First-principles data

[r2SCAN] V3ZnCu [I4mm]: calculated band gap = 0.0 eV
[HSE06] In₃Al₂AsSb₄ [#160], -1.5% biaxial strain in the (0001) plane: calculated band gap = 0.4 eV
[HSE06] In₄SSe [#12], +2% biaxial strain in the (001) plane: calculated band gap = 0.0 eV
[HSE12s] ZrPtNi₄ [#216], at 2.5 GPa: calculated band gap = 0.0 eV
[PBEsol] In₄GaAs₂Sb₃ [#160]: calculated band gap = 0.0 eV
[HSE06+D3(BJ)] Bi3SbS3Te3 [Pm], -0.8% uniaxial strain along [010]: calculated band gap = 0.8 eV
[HSE06] Al₂NP [#160]: calculated band gap = 0.3 eV
[HSE06] Cs2SrOsO6 [Fm-3m]: calculated band gap = 2.3 eV
[r2SCAN] Ba₂GaAl [#160], +4.5% biaxial strain in the (0001) plane, other dimensions held: calculated band gap = 0.0 eV
[OFR2] CuNi₂Co₃ [#123]: calculated band gap = 0.0 eV
[HSE06] CuHfP₂ [#129]: calculated band gap = 0.0 eV
[HSE06] HgZnSn2Sb4 [I-4], +4.5% shear strain between [110] and [001] (remark: doubtful: the k-points may have missed a band edge, or a crossing of bands): calculated band gap = 0.2 eV
[AM05] Ga2O3 [Pbcn], +0.5% biaxial strain in the (010) plane: calculated band gap = 2.5 eV [experimental value: unstrained Ga2O3 (β, C2/m): band gap 4.85 eV (approximate)]
[HSE06] Ag₈Al [#139], +1.5% biaxial strain in the (110) plane: calculated band gap = 0.0 eV
[HSE06] Y6Pd2LiAg3 [I4mm]: calculated band gap = 0.0 eV
[PBEsol] In₂GaAlAs₃P [#8], -2% biaxial strain in the (001) plane: calculated band gap = 0.5 eV
[HSE06] PbSnSSe [#160], -3% biaxial strain in the (0001) plane: calculated band gap = 0.0 eV
[HSEsol] GaAl₄Sb₅ [#82]: calculated band gap = 1.6 eV [experimental value: Al0.8Ga0.2Sb (alloy, F-43m): band gap 1.49 eV (300 K, cast ingot, p-type 8.6e17 to 2.8e18 cm-3, optical)]
[r2SCAN] Ga₂Al₃As₅ [#8]: calculated band gap = 1.8 eV
[HISS] TlAlNAs [#160]: calculated band gap = 0.0 eV
[HISS] Ga₂AlB₂N₅ [#44], at 2 GPa: calculated band gap = 4.9 eV
[BLYP+D3] Mg₆GeO₈ [#225], at 6 GPa: calculated band gap = 4.7 eV
[PBEsol+D3(BJ)] BeZn₃Se₄ [#121]: calculated band gap = 2.0 eV
[HSE06] Cs2K2OBr2 [I4/mmm]: calculated band gap = 2.5 eV